DFT results

When RbNbO(AsO4)Cl in P4/nmm is calculated with r²SCAN, the Bader volume averaged over Rb sites is 28.9 Å^3, the Bader volume averaged over Nb sites is 9.7 Å^3, the Bader volume averaged over As sites is 7.6 Å^3, the Bader volume averaged over O sites is 17.2 Å^3 and the Bader volume averaged over Cl sites is 35.2 Å^3.